DFT results

compound & system & theory & remark & detachment energy of selenium as a free atom when the Fermi level lies at the conduction band edge of amorphous InGaZnO$_{4}$ [eV] \\
\hline
V_O–Se complex near the a-Al$_{2}$O$_{3}$/a-InGaZnO$_{4}$ interface & 0.2 Å into the amorphous InGaZnO4 from interface 1 & hybrid DFT (HSE06) & one site in one model; a lower structure may be missing; not checked against measurements & 1.92 \\